RuCo4NiAl2 (space group R-3m) by BEEF-vdW -> DOS within ~0.2 eV of E<sub>F</sub> 0.741 states/eV per atom, spin polarization ratio near the Fermi energy -40.91 %, largest on-site spin moment 1.416 Bohr magnetons
RuS<sub>2</sub> (space group P6<sub>3</sub>/mmc, no. 194) by r²SCAN+D3(BJ) -> DOS within ~0.2 eV of E<sub>F</sub> 0.803 states/eV per atom, modulus of rigidity (Hill average) 25.41 GPa, isotropic Young's modulus in the Voigt–Reuss–Hill (VRH) scheme 66.63 GPa, ΔE relative to the pyrite structure 533.5 meV/atom, Poisson's ratio ν<sub>H</sub> in the Hill approximation 0.311
CScMo (space group P3m1) by MGGAC -> DOS within ~0.2 eV of E<sub>F</sub> 0.482 states/eV per atom
NiYb₂BaO₅ (space group Immm), [001] axis strained uniaxially by -0.75% by PBEsol (remark: 4f moments left out) -> DOS within ~0.2 eV of E<sub>F</sub> 0.288 states/eV per atom, spin polarization ratio near the Fermi energy -65.79 %, largest on-site spin moment 0.885 Bohr magnetons
Ti4CrN5 (space group R-3m), on the lattice of Hf4CrN5 by r2SCAN -> DOS within ~0.2 eV of E<sub>F</sub> 0.464 states/eV per atom, spin polarization ratio near the Fermi energy -0.35 %, largest on-site spin moment 2.879 Bohr magnetons
PtRh<sub>3</sub>Y<sub>4</sub> (space group P4/mmm, no. 123), +3% (110) biaxial strain by optB88-vdW -> DOS within ~0.2 eV of E<sub>F</sub> 0.522 states/eV per atom
Co<sub>3</sub>Ga (space group Immm, no. 71) by PBEsol -> DOS within ~0.2 eV of E<sub>F</sub> 1.068 states/eV per atom, Fermi-surface average of v<sub>F</sub> 2.524 10⁵ m/s, spin polarization ratio near the Fermi energy -63.73 %, largest on-site spin moment 1.555 Bohr magnetons
C<sub>4</sub>Nb<sub>4</sub>Ti (space group I4/m, no. 87), [110] axis strained uniaxially by -1% by TPSS -> DOS within ~0.2 eV of E<sub>F</sub> 0.462 states/eV per atom
Al<sub>2</sub>Co<sub>3</sub>Cu (space group P4/mmm, no. 123), lattice parameters set to TiCo<sub>3</sub>Al<sub>2</sub> values by r2SCAN -> DOS within ~0.2 eV of E<sub>F</sub> 0.610 states/eV per atom, spin polarization ratio near the Fermi energy -40.82 %, largest on-site spin moment 1.418 Bohr magnetons
FeMn<sub>2</sub>Ni<sub>4</sub>Pt (space group Pmmm, no. 47) by BLYP (remark: not the ground state) -> DOS within ~0.2 eV of E<sub>F</sub> 0.905 states/eV per atom, spin polarization ratio near the Fermi energy -31.29 %, largest on-site spin moment 3.475 Bohr magnetons
YTi2Ir2 (space group I4/mmm) by PBEsol -> DOS within ~0.2 eV of E<sub>F</sub> 0.947 states/eV per atom
CuSiP2 (space group I-42d) by PBEsol -> DOS within ~0.2 eV of E<sub>F</sub> 0.529 states/eV per atom, single-crystal elastic constant C11 104.9 GPa, single-crystal elastic constant C12 114.7 GPa, single-crystal elastic constant C13 88.35 GPa, single-crystal elastic constant C33 138.7 GPa, single-crystal elastic constant C44 24.36 GPa
CoTa (space group R-3m, no. 166) by LDA -> DOS within ~0.2 eV of E<sub>F</sub> 1.578 states/eV per atom, Fermi-surface average of v<sub>F</sub> 2.939 10⁵ m/s, spin polarization ratio near the Fermi energy -13.87 %, largest on-site spin moment 0.597 Bohr magnetons
Ge<sub>2</sub>Mg<sub>2</sub>SeTe<sub>3</sub> (space group P3m1, no. 156) by r²SCAN+rVV10 -> DOS within ~0.2 eV of E<sub>F</sub> 0.175 states/eV per atom
Ta<sub>7</sub>W<sub>3</sub> (space group C2/m, no. 12) by r2SCAN -> DOS within ~0.2 eV of E<sub>F</sub> 0.923 states/eV per atom
InNbRuSc (space group P4mm, no. 99) by r2SCAN -> DOS within ~0.2 eV of E<sub>F</sub> 0.758 states/eV per atom, Fermi-surface average of v<sub>F</sub> 2.451 10⁵ m/s
In2AlAsSb2 (space group F222), +1% uniaxial strain along [001] by r2SCAN -> DOS within ~0.2 eV of E<sub>F</sub> 0.386 states/eV per atom, strain-induced change in total energy 0.717 meV/atom, applied uniaxial stress (σ > 0 for tension) 0.828 GPa
CaPdRuGe2 (space group I-4m2) by PBEsol+SOC -> DOS within ~0.2 eV of E<sub>F</sub> 0.359 states/eV per atom
Cu<sub>2</sub>GaTi (space group Fm-3m, no. 225) by GAM -> DOS within ~0.2 eV of E<sub>F</sub> 0.446 states/eV per atom, Fermi-surface average of v<sub>F</sub> 4.714 10⁵ m/s, modulus of rigidity (Hill average) 64.23 GPa, isotropic Young's modulus in the Voigt–Reuss–Hill (VRH) scheme 163.9 GPa, single-crystal elastic constant C11 154.1 GPa, single-crystal elastic constant C12 105.9 GPa
HfKS<sub>2</sub> (space group R-3m, no. 166) by MS2 -> DOS within ~0.2 eV of E<sub>F</sub> 0.371 states/eV per atom, Fermi-surface average of v<sub>F</sub> 5.638 10⁵ m/s
C<sub>2</sub>Y (space group C2/m, no. 12) by r²SCAN+SOC -> DOS within ~0.2 eV of E<sub>F</sub> 0.098 states/eV per atom
LaO<sub>3</sub>Ti (space group Imma, no. 74), lattice parameters set to LaGaO<sub>3</sub> values by HSE06 -> DOS within ~0.2 eV of E<sub>F</sub> 0.337 states/eV per atom
IrCoRhAl4 (space group Amm2), +2% biaxial strain in the (001) plane by BEEF-vdW -> DOS within ~0.2 eV of E<sub>F</sub> 0.488 states/eV per atom, strain-induced change in total energy 10.96 meV/atom, average in-plane stress (σ<sub>xx</sub> + σ<sub>yy</sub>)/2 (tensile > 0) 5.822 GPa
Cu2In (space group C2/m) by PBEsol+SOC -> DOS within ~0.2 eV of E<sub>F</sub> 0.250 states/eV per atom